DFT results

At the PET-OMAD-S (machine-learned potential) level, Be1 Cd1 Se1 Te1 (space group Pmm2, orthorhombic) shows a volume per atom of 24.8 Å^3/atom.